DFT results

pristine Cu(111), reaction RuCpEt(CO)2 → Ru(C5H5)Et(CO)* + CO* (RuCpEt(CO)2 = dicarbonyl(cyclopentadienyl)(ethyl)ruthenium) at a full inhibitor layer of butanethiol (bound by BuSH → C4H9S* + ½ H2; 6.1 per nm²), less one molecule per cell,, A = 1.48 nm² per cell
functional: r2SCAN+rVV10
partial charge of the reacting Cu atom at the transition state from Bader analysis: 0.12 e
partial charge of the reacting Ru atom at the transition state from Bader analysis: 0.86 e
partial charge of the reacting C atom at the transition state from Bader analysis: 0.86 e